DFT-r2SCAN predicts that Zn₄Cu₈La [I4/mmm] has a La 5d PDOS per atom integrated over occupied states of 2.7, an EF-referenced center of mass of the occupied La 5d partial DOS of -2.47 eV, a La 4f PDOS per atom integrated over occupied states of 0.2, an EF-referenced center of mass of the occupied La 4f partial DOS of -2.16 eV, a Cu 3d PDOS per atom integrated over occupied states of 9.8 and an EF-referenced center of mass of the occupied Cu 3d partial DOS of -3.08 eV.